First-principles data

Crystal & Symmetry & Theory & Result \\
\hline
AuRuCa$_{2}$N & P4/mmm & DFT (r2SCAN) & unscreened Drude plasma frequency ħω_p 4.94 eV; smallest eigenvalue of the unscreened plasma frequency tensor 2.85 eV; lowest plasmon energy 2.93 eV; transparency window width above the plasmon energy 0.00 eV; quasi-static Q$_{LSPR}$ (−ε$_{1}$/ε$_{2}$) at 633 nm 0.61; solar energy absorption of an opaque layer 34 % \\
FeMnP$_{4}$O$_{12}$ & C2/c & r2SCAN+U & elastic tensor component C$_{44}$ 60.7 GPa; elastic tensor component C$_{55}$ 33.4 GPa; elastic tensor component C$_{66}$ 31.7 GPa; elastic tensor component C$_{15}$ 4.1 GPa; elastic tensor component C$_{25}$ -5.4 GPa; elastic tensor component C$_{35}$ -1.0 GPa \\
ZnCuRh$_{2}$Ba$_{4}$ & P$\bar{6}$m2 & r2SCAN+rVV10 & absolute value of eQV_zz/h at the zinc nucleus 24.8 MHz; position of the highest-frequency peak in the zinc NQR spectrum 7.45 MHz \\
PaNa$_{3}$S$_{4}$ & Cmmm & DFT (r2SCAN) & NN Pa–S separation 2.55 angstrom; NN Na–S separation 2.80 angstrom \\
Rh$_{3}$Fe$_{4}$ & I4/mmm & DFT (r2SCAN) & volume 13.1 Å³/atom \\
AlIr$_{2}$Co$_{2}$Mn$_{2}$Si & P$\bar{4}$m2 & DFT (r2SCAN) & modulus of rigidity 105 GPa; Young's modulus 272 GPa; Poisson's ratio ν 0.30; volumetric mass density 11.1 g/cc; incompressibility K 223 GPa; universal elastic anisotropy index 0.69 \\
Ti8C3ON3 & R-3m & DFT (r2SCAN) & electric field gradient V$_{zz}$ at N 0.34 ×10²¹ V/m²; quadrupole asymmetry parameter for nitrogen 0.29; absolute value of eQV_zz/h at the nitrogen nucleus 0.169 MHz; position of the highest-frequency peak in the nitrogen NQR spectrum 0.139 MHz \\
C$_{12}$H$_{20}$OS$_{4}$ & P$\bar{1}$ & r2SCAN+rVV10 & E$_{hull}$ 139 meV per atom; energy of cohesion 4.28 eV atom⁻¹; volumetric mass density 1.46 g/cc \\